La-Nb co-doped m-Hf₀.₅Zr₀.₅O₂ (P21/c), 12.5 cat% La and 12.5 cat% Nb (zero pressure, one Hf₁₂Zr₁₂La₄Nb₄O₆₄ SQS) was studied in r²SCAN+rVV10, where its effective coordination number of La equals 6.5, its mean bond length of La equals 2.352 Å, its effective coordination number of Hf equals 6.5, its mean bond length of Hf equals 2.130 Å, its effective coordination number of Zr equals 6.5 and its mean bond length of Zr equals 2.141 Å.
Within r²SCAN+rVV10, monoclinic (P21/c) Hf0.5Zr0.5O2 with La on 3.12% of the cation sites, Gd on 3.12% of the cation sites and compensating vacancies on 1.56% of the O sites (stress-free, one quasi-random Hf15Zr15LaGdO63 cell) is found to have an effective coordination number of La of 5.8, a mean bond length of La of 2.365 Å, an effective coordination number of Hf of 6.6, a mean bond length of Hf of 2.124 Å, an effective coordination number of Zr of 6.6 and a mean bond length of Zr of 2.141 Å.
Within r²SCAN+rVV10, tetragonal (P42/nmc) ZrO2 with La on 6.25% of the cation sites and Ta on 6.25% of the cation sites (clamped to the polar phase's (001) plane at +2% biaxial strain, in its own lowest orientation, one quasi-random Zr28La2Ta2O64 cell) (remark: the tetragonal cell is distorted, and is tetragonal only on average) is found to have an effective coordination number of La of 7.6, a mean bond length of La of 2.434 Å, an effective coordination number of Zr of 6.0, a mean bond length of Zr of 2.136 Å, an effective coordination number of Ta of 5.2 and a mean bond length of Ta of 1.961 Å.
vacancy-compensated La-doped Pca2₁ Hf₀.₅Zr₀.₅O₂, La on 6.25% of cation sites and vacancies on 1.56% of O sites ((111)-oriented film at -2% biaxial strain, single Hf₁₅Zr₁₅La₂O₆₃ special quasirandom structure) was studied in r²SCAN+rVV10, where its effective coordination number of La equals 6.6, its mean bond length of La equals 2.386 Å, its effective coordination number of Hf equals 6.7, its mean bond length of Hf equals 2.119 Å, its effective coordination number of Zr equals 6.5 and its mean bond length of Zr equals 2.126 Å.
tetragonal P42/nmc Hf₀.₅Zr₀.₅O₂ co-doped with La on 6.25% of cation sites and F on 3.12% of anion sites (zero pressure, one Hf₁₅Zr₁₅La₂O₆₂F₂ SQS) was studied in r²SCAN+rVV10, where its effective coordination number of La equals 7.8, its mean bond length of La equals 2.417 Å, its effective coordination number of Hf equals 6.6, its mean bond length of Hf equals 2.138 Å, its effective coordination number of Zr equals 6.6 and its mean bond length of Zr equals 2.151 Å.
La+Ta co-substituted HfO₂ with the tetragonal P42/nmc structure (cation-site fractions: 12.5% La, 12.5% Ta) (zero pressure, one Hf₂₄La₄Ta₄O₆₄ SQS) was studied in r²SCAN+rVV10 (remark: the tetragonal cell is distorted, and is tetragonal only on average), where its effective coordination number of La equals 7.5, its mean bond length of La equals 2.416 Å, its effective coordination number of Hf equals 6.5, its mean bond length of Hf equals 2.136 Å, its effective coordination number of Ta equals 5.5 and its mean bond length of Ta equals 1.984 Å.
Within r²SCAN+rVV10, La+Nb co-substituted HfO₂ with the tetragonal P42/nmc structure (cation-site fractions: 12.5% La, 12.5% Nb) (zero pressure, one Hf₂₄La₄Nb₄O₆₄ SQS) is found to have an effective coordination number of La of 7.9, a mean bond length of La of 2.426 Å, an effective coordination number of Hf of 6.6, a mean bond length of Hf of 2.142 Å, an effective coordination number of Nb of 4.5 and a mean bond length of Nb of 1.925 Å.
La,Ti-codoped t-HfO₂ (P42/nmc) with 12.5% La and 6.25% Ti on the cation sublattice and 3.12% of O sites vacant for charge compensation (zero pressure, one Hf₂₆La₄Ti₂O₆₂ SQS) was studied in r²SCAN+rVV10 (remark: the tetragonal cell is distorted, and is tetragonal only on average), where its effective coordination number of La equals 7.8, its mean bond length of La equals 2.443 Å, its effective coordination number of Hf equals 6.6, its mean bond length of Hf equals 2.135 Å, its effective coordination number of Ti equals 4.5 and its mean bond length of Ti equals 1.907 Å.